compound & symmetry & system & theory & remark & result \\
\hline
clean Si(001)-2×1 & - & reaction SiH3Cl(g) → SiH2Cl* + H* (dissociative adsorption) at facing atoms of two dimer rows (bare Si and bare Si), 2.36 nm² cell & HSE06-D3(BJ)//r2SCAN+rVV10 & not checked against measurements; its electronic state is in doubt & E$_{rxn}$ of the product vs. separated reactants -1.90 eV \\
hcp-Ru(0001) with post-deposition-annealed H, 7.9 atoms/nm² placed at random & - & averaged over 2 independent structures, in-plane cell area 101 Å² & r2SCAN & not checked against measurements & fraction of reflected electrons with conserved in-plane wavevector 0.76; fraction of electrons reflected into a different band 0.24 \\
gas-phase reaction Hf(N(CH3)2)3Cp + SiH3OH → Hf(N(CH3)2)3(OSiH3) + CpH & - & second reactant: a molecular model of a lone silanol, in its smallest model; surface modeled: silica & transition-state theory with Eckart tunneling on PW6B95-D3(BJ)//ωB97X-D3(BJ) & not checked against measurements & log10 k$_{HPL}$ at 100 °C (k in cm³/molecule/s) -22.5; log10 k$_{HPL}$ at 200 °C (k in cm³/molecule/s) -21.0; log10 k$_{HPL}$ at 300 °C (k in cm³/molecule/s) -20.0; log10 k$_{HPL}$ at 400 °C (k in cm³/molecule/s) -19.3 \\
polar orthorhombic (Pca21) HfO2 with Ti on 6.25% of the cation sites & - & (001) film at -1% biaxial strain, one quasi-random Hf30Ti2O64 cell, uniform polarization reversal through the tetragonal structure & r2SCAN+rVV10 & not checked against measurements & barrier height for polarization switching 90.2 meV per formula unit; energy of the switched state referenced to the as-built state, dopants staying on the same sites 2.0 meV per formula unit; ½ΔP on switching, c-axis component 58.0 μC/cm² \\
wurtzite Al$_{0.75}$Sc$_{0.25}$N co-doped with Zn (2.08% of cation sites) and Zr (2.08% of cation sites) & - & unstressed, disorder represented by a single Al$_{34}$Sc$_{12}$ZrZnN$_{48}$ quasirandom cell & r2SCAN & the same calculation in r2SCAN+rVV10 missed its lab check & ε∞ (E ⊥ c) 4.89; high-frequency relative permittivity ε$_{∞}$ along c 5.10 \\
zinc-blende gallium monophosphide & F$\bar{4}$3m, No. 216 & vacancy on P's site, q = +1, defect density 1×10²⁰ cm⁻³, without phonon-carrier scattering & PBEsol (partly with r2SCAN force constants) + T-matrix and Boltzmann transport & the same calculation in r2SCAN missed its lab check on dopants that give free carriers; the defect's scattering is probably a little low; a lower structure may have been missed; this charge state may not be the stable one; rough, as an atom is too loosely held to be harmonic & κ$_{L}$ (300 K, boundary MFP 20 nm) 5.71 W m-1 K-1; κ$_{L}$ (300 K, boundary MFP 100 nm) 10.1 W m-1 K-1; κ$_{L}$ (300 K, boundary MFP 1000 nm) 13.7 W m-1 K-1 \\
SiHMe3 adsorbed on α-cristobalite SiO2(101) with 4.9 single silanols per nm² & - & coverage 0.61 per nm², intact & r2SCAN+rVV10 & - & net Bader charge of the adsorbate 0.03 e; vacuum level shift ΔE$_{vac}$ due to adsorption -0.22 eV \\
reaction Al(CH3)(Cp)* → Al(CH3)* + (Cp)* on Al-terminated θ-CuAl2(001) & - & - & rev-vdW-DF2 & - & stretched Al-C bond length in the TS geometry (bond breaking) 2.89 Å; abs(ν$_{imag}$) at the TS, rigid slab 17 1/cm; ΔZPE‡ (forward) 0.00 eV \\
gas-phase abstraction Ru(EtCp)(dmpd) + H → Ru(cyclo[C(CHCH3)CHCHCHCH])(dmpd) + H2 & - & dmpd: 2,4-dimethylpentadienyl & ωB97X-D3(BJ) & - & ΔS‡ (298 K, 1 bar, doublet path, vs. separated reactants) -98.9 J/(mol K); ΔZPVE from the separated reactants to the doublet TS -6.6 kJ mol⁻¹ \\
gaseous BMe2(NHMe) & - & name: dimethyl(methylamino)borane & ωB97M-V//ωB97X-D3(BJ) & - & energy change on structural relaxation of the cation after vertical ionization -0.48 eV \\
reaction Ir(CH2CHCHCH2)(Cp)* → Ir(CH2CHCHCH2)* + (Cp)* on Ir(111) & - & - & RPBE//rev-vdW-DF2 & this method puts whole depositions too far uphill & reaction energy at infinite separation of the adsorbed species -2.20 eV \\
H interstitial in amorphous InGaZnO$_{4}$ (cooling rate 3 K/ps) & - & simulation cell of 168 atoms, sample ID 2 & r2SCAN + transition-state theory & a learned potential made the glass; not checked against measurements & isotope ratio of diffusion coefficients D$_{H}$/D$_{D}$ at T = 100 °C 2.6; isotope ratio of diffusion coefficients D$_{H}$/D$_{D}$ at T = 200 °C 1.9; isotope ratio of diffusion coefficients D$_{H}$/D$_{D}$ at T = 300 °C 1.7; isotope ratio of diffusion coefficients D$_{H}$/D$_{D}$ at T = 400 °C 1.5 \\
ruthenium monosilicide & Pm$\bar{3}$m, No. 221 & randomly placed interstitial O atoms, 11.8 for every 100 atomic sites of the perfect crystal & PBEsol & many defects may have changed form on relaxing; a cell changed shape, which a film might not allow & RMS atomic displacement from lattice sites 0.37 Å; largest principal strain against the perfect crystal at equal volume (in any cell, uncertain by up to 2 points) 3.5 %; average number of silicon atoms coordinating an interstitial 2; average number of ruthenium atoms coordinating an interstitial 2 \\
SiH2(NMe2)2 adsorbed on bare W(110) & - & non-dissociative adsorption, θ = 0.88 nm⁻² & vdW-DF2 & - & shortest Si_ads–W_surf bond distance 2.62 Å \\
CHCOH on Ni(111) & - & - & rev-vdW-DF2 & this method missed its lab check & adsorption energy (negative values indicate binding) -3.28 eV; formation energy relative to CH$_{4}$(g), H$_{2}$O(g) and H$_{2}$(g) 2.22 eV \\
gaseous ZrCpH2⁺ & - & singlet, cation of: (cyclopentadienyl)dihydridozirconium & ωB97X-D3(BJ) & - & shortest central atom–ligand distance d(Zr–C) 2.393 Å; longest Zr(center)–C(ligand) distance 2.431 Å; distance between the central Zr atom and a coordinating H atom 1.806 Å; Cp–Zr–H bond angle 100 °; H–Zr–H angle 113 ° \\
the transition state of the gas-phase protolysis PtCl2(CO)2 + CH3OH → Pt(CH3O)Cl(CO)2 + HCl & - & singlet path, step 1 of 2 & ωB97X-D3(BJ) & - & Pt-Cl internuclear distance for the bond broken in going from reactants to products 2.72 Å; Mayer bond index of the Pt-Cl bond that the reaction cleaves 0.41; H-O internuclear distance for the bond broken in going from reactants to products 1.00 Å; Mayer bond index of the H-O bond that the reaction cleaves 0.84; Pt-O internuclear distance for the bond formed in going from reactants to products 2.29 Å; Mayer bond order of the Pt–O bond formed in the reaction 0.28 \\
h-BN-like Al$_{0.83}$Sc$_{0.17}$N with 4.17% In substitution on the cation sublattice, layers constrained to be planar & - & unstressed, disorder represented by a single Al$_{38}$Sc$_{8}$In$_{2}$N$_{48}$ quasirandom cell & HSE06 on r2SCAN+rVV10 geometries & this method missed its lab check & theoretical band gap (counting any defect levels) 3.52 eV \\
two-atom system of uncharged Al and Hg in free space & - & ΔE = E$_{pair}$ − ΣE_atom, lowest electronic state identified & scalar-relativistic r2SCAN & not checked against measurements & interaction potential at an internuclear distance of 1.2 Å 54.20 eV; interaction potential at an internuclear distance of 1.3 Å 35.78 eV; interaction potential at an internuclear distance of 1.4 Å 23.71 eV; interaction potential at an internuclear distance of 1.5 Å 15.75 eV; interaction potential at an internuclear distance of 1.6 Å 10.41 eV; interaction potential at an internuclear distance of 1.8 Å 4.330 eV \\
reaction Rh(MeCp)(chd)(g) + 24 H2O(g) → Rh(s) + 12 CO2(g) + 63/2 H2(g) & - & chd: 1,3-cyclohexadiene & ωB97M(2) with measured sublimation enthalpies & the same calculation in ωB97M-V missed its lab check & heat of reaction at 298 K (ΔH) 9.20 eV \\
4H-carborundum & - & interstitial O next to interstitial N, 4H polytype, charge +1, Cs symmetry, local vibrational mode: the 5th highest of 5 found about its light atoms, in a phonon gap & r2SCAN & - & fractional contribution of the defect's oxygen atom to the kinetic energy of the mode 0.29; fraction of the mode's kinetic energy on a Si atom 1.63 Å from the defect's N atom 0.23; fraction of the mode's kinetic energy on a C atom 1.45 Å from the defect's O atom 0.05; fraction of the mode's kinetic energy on a Si atom 1.68 Å from the defect's O atom 0.03; fraction of the mode's kinetic energy on a C atom 1.44 Å from the defect's N atom 0.02; inclination to the c axis of the motion of the oxygen atom in the defect 75 ° \\
gaseous GeCl2I⁺ & - & cation of: dichloroiodogermyl radical & ωB97M-V//ωB97X-D3(BJ) & - & ground-state 2S + 1 value 1 \\
a-In–Ga–Zn–O with cation ratio In:Ga:Zn = 1:3:6 & - & Ga atom (bonded to 4 O; 3.96 Å from the defect) at an O vacancy holding one H (charge -1; as H on metal; the missing O was bonded to 1 Ga and 3 Zn; nearest metals Zn at 1.4 Å, Zn at 1.4 Å, Zn at 1.6 Å, Zn at 3.4 Å and Zn at 3.4 Å) & r2SCAN & such values missed their lab check; a learned potential made the glass; metals trap two of the electrons, and in HSE06 such forms are almost never as stable as charge +1 & C_Q (e²qQ/h) of ⁷¹Ga -21.0 MHz; quadrupolar asymmetry parameter η$_{Q}$ 0.39 \\
amorphous In-Zn mixed oxide with a molar In-to-Zn ratio of 2:1 & - & O atom (bonded to 2 In and 2 Zn; 2.80 Å from the defect) at an O vacancy holding one H (charge +1; as H on metal; the missing O was bonded to 2 In and 2 Zn; nearest metals In at 2.1 Å, Zn at 2.2 Å, Zn at 2.6 Å, In at 2.6 Å and Zn at 3.3 Å) & r2SCAN & not checked against measurements; a learned potential made the glass; without the cell's charged background, about 0.2 eV higher per unit of positive charge; with the core hole its sign may differ & O 1s binding energy shift in the initial-state approximation, relative to the O mean in the pristine film -0.03 eV; change in the atom's initial-state O 1s binding energy on introducing the defect 0.32 eV \\